Simulation summary

At the r²SCAN+D3 level, S₃Cl (C2/m) shows a theoretical density of 2.08 g/cc.
At the DFT (r2SCAN) level, Tl2MgSnS4 (I-42m) shows a theoretical density of 5.50 g/cc, an energy relative to the most stable decomposition products of 19 meV atom⁻¹ and a cohesive energy Ec of 3.40 eV/atom.
At the DFT (r2SCAN) level, actinium iodide (P6₃/m) shows a theoretical density of 5.84 g/cc, an energy relative to the most stable decomposition products of -304 meV atom⁻¹ and a cohesive energy Ec of 3.67 eV/atom.
At the DFT (r2SCAN) level, YPtSb (F-43m) shows a theoretical density of 9.44 g/cc, an energy relative to the most stable decomposition products of -182 meV atom⁻¹ and a cohesive energy Ec of 5.47 eV/atom.